Calculated properties

The reaction O-[C3H9Si]* + Si2Cl6 → O-Si(SiCl3)Cl2* + [C3H9Si]Cl at a full inhibitor layer of (dimethylamino)trimethylsilane (bound by SiMe3(NMe2) + H* → SiC3H9* + C2H7N; 0.7 per nm²) on methylated a-SiO2 (SiOCH model) with 2.8 Si-CH3 and 1.4 OH per nm² (1.45 nm² periodic slab model) was studied in optB88-vdW//r²SCAN+rVV10 (remark: not checked against measurements; one patch of a glass that a learned potential made; the slab may have a lower form), where its E(adsorbed products) − E(separated reactants) equals -0.79 eV and its ΔE, separated reactants → separated products equals -0.39 eV.